When C at the Σ19 symmetric tilt grain boundary of bcc W with boundary plane (116) and tilt axis [11̄0] (one segregated atom for every 0.62 nm² of boundary) is calculated with PBEsol (remark: only its sign in r2SCAN was checked against measurements), the Rice-Wang change in the work of separation per solute atom (negative if embrittling) (solute at its most stable site on either fracture surface) is -0.64 eV.